Simulation summary

hexagonal La2O3, silicon dopant on a lanthanum site neighboring a fluorine dopant on an oxygen site, charge +1, spin 1/2, on the O site with 6 La at a mean 2.73 Å, about C1 symmetry, nucleus: La with 7 O at 2.40 to 2.86 Å, 3.8 Å from the atom with the most spin
functional: DFT-HSE06
remark: hardly checked against measurements for such a metal; this charge is never the stable one; the cell is far too small for this state; the orbital term is left out, and may be large; the isotropic part lacks core polarization
principal ¹³⁹La hyperfine coupling of smallest magnitude: 23.0 MHz
lanthanum-139 principal hyperfine constant A2 (second largest in magnitude): 24.4 MHz
largest-magnitude principal value of the HFC tensor A(¹³⁹La): 55.5 MHz